Simulation summary

Q: What does DFT (PBEsol) give for an atomically thin sheet of ordered W0.5Mo0.5S2 (+0.8% uniaxial strain along the shortest lattice vector)?
A: The strain energy is 0.782 meV atom⁻¹ and the uniaxial membrane stress (negative in compression) is 1.088 N/m.

Q: What does PET-MAD-S 1.6 (machine-learned potential) give for HfZr2TiO8 in Pm (+2.4% biaxial strain in the (001) plane, other dimensions held)?
A: The strain energy is 12.13 meV atom⁻¹ and the mean in-plane stress σ∥ (positive = tensile) is 6.622 GPa.

Task: estimate the TPSS result for Ge2O6Sn in C2 ((001) plane strained biaxially by -2.4%).
Answer: strain energy 3.087 meV atom⁻¹ and mean in-plane stress σ∥ (positive = tensile) -1.124 GPa

Task: estimate the rigid-ion Morse (force field) result for ordered Ge0.5Si0.5O2 in Cmmm ((100) plane strained biaxially by -1%).
Answer: strain energy 3.229 meV atom⁻¹ and mean in-plane stress σ∥ (positive = tensile) -5.929 GPa

Q: What does BLYP+D3(BJ) give for In2O3 in R-3 (shear strain of +1.8% between the [0001] and [11-20] directions)?
A: The strain energy is 0.627 meV atom⁻¹ and the τ is 0.796 GPa.

Task: estimate the DFT (PBE) result for hexagonal La2O3 in P-3m1 (-1% uniaxial strain along [0001]).
Answer: strain energy 0.541 meV atom⁻¹ and axial stress under uniaxial loading (tensile positive) -0.904 GPa

Task: estimate the PET-OMAD-S (machine-learned potential) result for In2N5Sc2Y in R3m (ε_[11-20] = +1.5%, uniaxial).
Answer: strain energy 2.354 meV atom⁻¹ and axial stress under uniaxial loading (tensile positive) 4.080 GPa

Q: What does r2SCAN+D3(BJ) give for CuAu-ordered Al0.5Ga0.5N ((001) plane strained biaxially by +2%)?
A: The strain energy is 7.330 meV atom⁻¹ and the mean in-plane stress σ∥ (positive = tensile) is 5.310 GPa.